Calculated properties

formula & symmetry & theory & refractive index at 589 nm (along b) & refractive index at 589 nm (at 15° from a) & refractive index at 589 nm (at 34° from c) \\
\hline
LiTl₂GaI₄ & P2/m & r2SCAN+rVV10 shifted to the HSE06 gap & 2.71 & 2.72 & 2.77 \\